With DFT (LDA), we obtain for C10H22MgN4O16P4 [P-1] (at 4 GPa) a theoretical electronic band gap of 4.31 eV.
Calculations on Na2MnSnO4 [P2/m] (spins ferromagnetic) with DFT-PBEsol yield a formation enthalpy of -1.65 eV per atom.
With vdW-DF-cx, we obtain for V2MoS4Se2 [No. 156] an electronic DOS in a window of about ±0.2 eV centered on the Fermi energy of 0.449 states/eV per atom, a spin polarisation in the vicinity of the Fermi level of -39.78 % and a maximum site-projected spin moment of 0.761 μB.
Calculations on La4LuZr3Bi2Sb2 [No. 5] with PET-OMat-S (machine-learned potential) yield a lowest zone-center optical phonon frequency (negative if imaginary) of 48.15 cm^-1.